Computed values

| formula | theory | remark | distance to the nearest Al atom (at the easiest hop's saddle) [Å] | height above the clean surface's outermost atom (at the easiest hop's saddle) [Å] | magnitude of its Hirshfeld spin moment (at the easiest hop's saddle) [μB] |
|---|---|---|---|---|---|
| a single W adatom on Al(111) with Pd in a quarter of its top layer | r2SCAN+rVV10 | functionals disagree on its spin; the added element's arrangement is assumed | 2.47 | 1.76 | 2.60 |